Calculated properties

Task: estimate the OFR2 result for a neutral Cd antisite on the Zn site in ordered Mg0.5Cd0.25Zn0.25Te in Amm2, orthorhombic (48-atom cell, from the pure elements) (remark: doubtful: it includes the strain energy of another functional's geometry).
Answer: energy of formation -0.20 eV

Q: What does DFT (r2SCAN) give for a neutral Zn vacancy defect in Sc1 Sn1 Zn1 in Pnma, orthorhombic (24-atom cell, from the pure elements)?
A: The energy of formation is 0.20 eV.

Task: estimate the Stillinger-Weber (force field) result for Cd1 Hg1 Te3 Zn1 in P3m1, trigonal.
Answer: average volume per atom 31.9 Å^3/atom

Q: What does MACE-MPA-0 (machine-learned potential) give for a neutral Se interstitial in Ca1 Cu2 O4 Sb2 Se2 in I4/mmm, tetragonal (44-atom cell, from the pure elements) (remark: doubtful: it includes the strain energy of another functional's geometry)?
A: The energy of formation is 1.69 eV.

Q: What does hybrid DFT (HSE06) give for the (010) surface plane of F3 In1 Tl1 in C2/m, monoclinic (4.4 Å film)?
A: The IP is 7.16 eV.

Task: estimate the DFT (r2SCAN) result for Al5 Ni2 Pt2 Ru1 in P4mm, tetragonal.
Answer: DOS within ~0.2 eV of E_F 0.357 states/eV per atom

Q: What does SevenNet-0+D3(BJ) (machine-learned potential) give for Ba3 O2 S3 Si1 in Cmm2, orthorhombic (remark: doubtful: the cell and its end members may not have kept one structure)?
A: The mixing enthalpy with respect to P-43m Ba3SiO5 and P-43m Ba3SiS5 is -29.77 meV atom⁻¹.

Q: What does DFT (r2SCAN) give for As1 Co3 P2 Sc6 in C2, monoclinic?
A: The density ρ is 4.825 g/cm^3, the avg. NN distance r_NN is 2.517 Å, the a is 8.413 Å, the unit-cell edge length b is 9.797 Å, the unit-cell edge length c is 5.234 Å and the lattice parameter β (conventional cell) is 111.4 °.

Q: What does hybrid DFT (HSE06) give for a neutral Sb vacancy (site 2 of 4) in InGa5Sb6 in R3 (24-atom cell)?
A: The calculated occupied-unoccupied gap is 0.000 eV.

Q: What does PET-OMat-S (machine-learned potential) give for La2 P1 Te1 in R3m, rhombohedral?
A: The incompressibility is 59 GPa.

Q: What does rev-vdW-DF2 give for Bi replacing Sn (site 2 of 4) in S6 Se4 Sn4 Ta1 in P3m1, trigonal (1 in 12) (remark: doubtful: it includes the strain energy of another functional's geometry)?
A: The substitution energy E_sub is 0.88 eV.

Q: What does vdW-DF give for Co1 Ge4 La2 Pt1 in Amm2, orthorhombic?
A: The DOS within ~0.2 eV of E_F is 0.489 states/eV per atom.

Task: estimate the DFT (r2SCAN) result for the (110) surface plane of Au1 Mg2 Rh1 in P4/mmm, tetragonal (11.4 Å film).
Answer: DOS within ~0.2 eV of E_F 0.336 states/eV per atom

Task: estimate the DFT-PBEsol result for Al2 As3 Ga3 N2 in R3m, rhombohedral.
Answer: a 3.654 Å, unit-cell edge length c 45.75 Å, density ρ 4.857 g/cm^3, avg. NN distance r_NN 2.170 Å and minimum distance between any two atoms 1.940 Å

Q: What does DFT (r2SCAN) give for a neutral Se antisite on the Te site in Cd1 Se1 Te2 Zn2 in C222, orthorhombic (24-atom cell)?
A: The avg. 1NN radial relaxation around the defect (+ outward, − inward) is -0.130 Å and the maximum host-atom displacement is 0.141 Å.

Task: estimate the optB88-vdW result for O2 Pb1 Pd1 in Imma, orthorhombic.
Answer: DOS within ~0.4 eV of E_F 0.106 states/eV per atom

Task: estimate the DFT (r2SCAN) result for a neutral In antisite on the Ba site in Ag3 Ba2 In6 in P31m, trigonal (33-atom cell).
Answer: avg. 1NN radial relaxation around the defect (+ outward, − inward) -0.025 Å and maximum host-atom displacement 0.192 Å

Q: What does DFT (LDA) give for Sc3 Si2 in P4/mbm, tetragonal?
A: The DOS within ~0.4 eV of E_F is 0.949 states/eV per atom.

Task: estimate the HSE06+D3 result for a two-dimensional (2D) nanosheet of ordered In0.5Ga0.5S0.5Se0.5 in P3m1, trigonal (4 layers).
Answer: cleavage energy 0.20 J/m^2

Task: estimate the hybrid DFT (HSE06) result for a neutral Cr-on-Ir antisite (site 1 of 2) in TiCrIr6 in P-6m2 (24-atom cell) (remark: doubtful: the cells may be in different spin or electronic states, so their differences needn't come from the stated change).
Answer: DOS within ~0.4 eV of E_F 0.538 states/eV per atom and net spin magnetic moment per cell 7.636 Bohr magnetons

Q: What does SOGGA give for W replacing Y (17-fold site) in Si3 Y1 in I4/mmm, tetragonal (1 in 8)?
A: The DOS within ~0.4 eV of E_F is 0.403 states/eV per atom.

Q: What does DFT (r2SCAN) give for a neutral Y vacancy defect in La3 Sn3 Y2 in P63/mcm, hexagonal (32-atom cell)?
A: The avg. 1NN radial relaxation around the defect (+ outward, − inward) is 0.102 Å and the maximum host-atom displacement is 0.187 Å.

Task: estimate the DFT (r2SCAN) result for CaCuF5 in P-1 (remark: not the ground state).
Answer: DOS within ~0.4 eV of E_F 0.094 states/eV per atom, DOS spin polarization near E_F 15.66 % and maximum atom-resolved spin moment 1.266 Bohr magnetons

Q: What does DFT-PBEsol give for a neutral Ni vacancy (next to 8 Al) in IrPt2Ni3Al6 in P4mm (48-atom cell, from the pure elements)?
A: The energy of formation is 1.13 eV.